DFT results

Crystal & Space group & System & Functional & Remark & E$_{surf}$ [J/m^2] \\
\hline
rhombohedral magnesium hexafluorostannate & R$\bar{3}$, No. 148 & (11$\bar{2}$0) slab, 10.6 Å film & PET-MAD-S 1.6+D3(BJ) (machine-learned potential) & - & 0.97 \\
cubic Hf$_{6}$In$_{2}$S (hafnium indium sulfide) & Fm$\bar{3}$m, No. 225 & (111) slab, 15.8 Å film & r2SCAN+D3(BJ) & - & 2.29 \\
tetragonal Ta-Ir-Ga compound TaIr$_{2}$Ga & I4/mmm, No. 139 & (100) slab, 6.0 Å film & HSE06 hybrid DFT & doubtful: it includes the strain energy of another functional's geometry & 2.99 \\
Co2PdNi5 & R3m & (11-20) surface, 5.0 Å film & r2SCAN meta-GGA & - & 2.19 \\
monoclinic ordered Mg$_{0.2}$Cd$_{0.8}$Se$_{0.4}$Te$_{0.6}$ & Cm, No. 8 & (010) slab, 6.7 Å film & HISS & doubtful: it includes the strain energy of another functional's geometry & 0.34 \\
trigonal BaGaSnH (barium gallium tin hydride) & P3m1, No. 156 & (11$\bar{2}$0) slab, 6.8 Å film & MACE-MPA-0 (machine-learned potential) & doubtful: the cells may differ in a second way, such as a distortion that only some of them made, so their differences needn't come from the stated change & 0.58 \\
CsYCdBr6 & P312 & (11-20) surface, 3.6 Å film & r2SCAN+SOC & doubtful: it includes the strain energy of another functional's geometry & 0.16 \\
Hg2SnSiAs4 & I-4 & (100) surface, 6.0 Å film & GGA-PBEsol & - & 0.44 \\